First-principles data

We ran vdW-DF2 on TiWS2Te2 (P3m1) and found that its formation energy from the elements is -0.63 eV per atom.
When HgV2O6 (Amm2) is calculated with r2SCAN+D3(BJ)-ATM, the formation energy from the elements is -1.92 eV per atom.
When Mg2LaZn3 (P6/mmm) is calculated with HSE06 (remark: doubtful: it includes the strain energy of another functional's geometry), the formation energy from the elements is -0.23 eV per atom.
When HfWSe2Te2 (P-6m2) is calculated with PBEsol (remark: doubtful: it includes the strain energy of another functional's geometry), the formation energy from the elements is -0.53 eV per atom.
When BaPt2BAs (I4mm) is calculated with HSE06, the formation energy from the elements is -0.60 eV per atom.
When Al2B2AsP3 (Pm) is calculated with r2SCAN+SOC, the formation energy from the elements is -0.32 eV per atom.
We ran r2SCAN+D3(BJ)-ATM on CsRb4I4Cl (Immm) and found that its formation energy from the elements is -1.98 eV per atom.
We ran PET-OMat-S (machine-learned potential) on In2Al2P3Sb (Amm2) and found that its formation energy from the elements is -0.29 eV per atom.